## KMnCl₂F in P4/mmm
r2SCAN+U results
basal-plane hole effective mass: 7.6 m_e
hole effective mass along c: 2.3 m_e

## Ba₃TiTa₄O₁₅ in Pc
DFT-r2SCAN results
Ti–O nearest-neighbor distance: 1.78 Å
Ta–O nearest-neighbor distance: 1.90 Å
Ba–O nearest-neighbor distance: 2.72 Å

## Rb2WI2Br4 in I4/mmm
r2SCAN+U+rVV10 results
energy separation to the next valence band of the same spin: 0.00 eV

## LaNi₂Cu in R3̄m
DFT-r2SCAN results
C11: 174 GPa
C12: 96.0 GPa
C13: 81.5 GPa
C33: 166 GPa
C44: 23.0 GPa
C14: 2.5 GPa

## Ca₃In₂As₄ in C2/c
r2SCAN+rVV10 shifted to the HSE06 gap results
calculated offset of the absorption onset above the band gap: 0.24 eV
optical absorption edge at 10 μm⁻¹ (direct transitions only): 2.35 eV
optical absorption coefficient for vertical transitions at a wavelength of 589 nm: 5.0 per μm
ideal solar cell efficiency for a 0.5 μm thick absorber with direct absorption only: 26.9 %

## Pa3P4 in I-43d
DFT-r2SCAN results
shear modulus: 65.7 GPa
Young's modulus: 169 GPa
transverse contraction ratio: 0.29
theoretical density: 9.52 g cm⁻³
B: 134 GPa
elastic anisotropy (universal index): 0.00

## Li₃Ag₂SnBr₈ in R3m
r2SCAN+rVV10 results
calculated electronic band gap Eg with SOC included: 0.00 eV

## Mg₈AgZn₂ in C2/m
DFT-r2SCAN results
C46: 0.7 GPa

## BaAlH₅ in Pna2₁
DFT-r2SCAN results
C11: 60.1 GPa
C12: 25.1 GPa
C13: 29.0 GPa
C22: 72.8 GPa
C23: 23.3 GPa
C33: 69.4 GPa

## ScMg₂Ni in Cmcm
DFT-r2SCAN results
Sc–Ni nearest-neighbor distance: 2.53 Å
Mg–Ni nearest-neighbor distance: 2.63 Å

## SrGeV₂O₈ in C2/m
DFT-r2SCAN results
compression modulus: 67 GPa

## CrNbSe₄S in P2₁/m
r2SCAN+rVV10 results
3d-projected local density of states at the Fermi level per eV per chromium atom: 0.22
4d-projected local density of states at the Fermi level per eV per niobium atom: 0.50
4p-projected local density of states at the Fermi level per eV per selenium atom: 0.23
3p-projected local density of states at the Fermi level per eV per sulfur atom: 0.076

## NbCo4Ag in F-43m
DFT-r2SCAN results
R at λ = 450 nm: 59 %
R at λ = 550 nm: 57 %
R at λ = 633 nm: 60 %
R at λ = 650 nm: 61 %

## GdCrS₃ in Pnma
DFT-r2SCAN results
mean atomic spin moment of gadolinium including its induced spin density: 7 μB
mean atomic spin moment of chromium including its induced spin density: 3 μB

## C₄H₈BrNO₂ in P2₁2₁2₁
r2SCAN+rVV10 results
2p orbital population per C atom (occupied states): 2.6
occupied C 2p band center relative to the valence band maximum: -5.05 eV
1s orbital population per H atom (occupied states): 0.6
occupied H 1s band center relative to the valence band maximum: -5.52 eV
2p orbital population per O atom (occupied states): 4.4
occupied O 2p band center relative to the valence band maximum: -3.64 eV

## Pd₅Se in Cmmm
DFT-r2SCAN results
ε2^inter(3 eV): 11
ε2^inter(5 eV): 5.3